Computed values

## Zr6Ni2ON (C2/m)
LDA results
remark: doubtful: it includes the strain energy of another functional's geometry
mixing energy relative to Zr3NiO and Zr3NiN in the Cmcm structure: -5.239 meV per atom